DFT results

Task: estimate the r²SCAN result for ZnRu4Ta3 (Pmmm, orthorhombic).
Answer: reflectivity at 450 nm 57 %, reflectivity at 550 nm 53 %, reflectivity at 633 nm 54 % and reflectivity at 650 nm 54 %

Q: What does r²SCAN give for Ru2CrV5 (I4/mmm, tetragonal)?
A: The bulk resistivity times mean free path along the axis where the product is largest is 17.1 ×10⁻¹⁶ Ω m² and the transport spin polarisation is -32 %.

Task: estimate the r²SCAN result for Cu2ZrMg (P63/mmc, hexagonal).
Answer: formation energy -0.15 eV atom⁻¹

Q: What does r²SCAN give for TbB12 (Fm-3m)?
A: The mean net atomic charge of Tb from Bader analysis is 1.77 e and the mean net atomic charge of B from Bader analysis is -0.15 e.

Task: estimate the r²SCAN result for CuRuGd (Imma, orthorhombic).
Answer: unscreened free-carrier plasma energy ħω_p 4.16 eV, smallest principal Drude plasma energy ħω_p 3.38 eV, lowest plasmon frequency 13.28 eV, −ε1/ε2 at 633 nm 0.05, solar-weighted absorptance of an optically thick sample 39 % and visible light transmission (VLT) through a 10 nm film 18 %

Task: estimate the r²SCAN+rVV10 shifted to the HSE06 gap result for Cs2Li2SiS4 (P-1).
Answer: principal refractive index at 589 nm (9° from b) 1.98, RI at 589 nm (vibration direction 8° from a) 2.01 and RI at 589 nm (close to the ab-plane normal) 2.01

Task: estimate the r²SCAN result for Ga3CuCa2Ge4 (P-4m2, tetragonal).
Answer: DOS(EF) 0.22 per eV per atom

Q: What does r²SCAN give for Bi2CdRhO6 (R3)?
A: The Rh atomic magnetic moment μ(Rh) is 0.36 Bohr magnetons.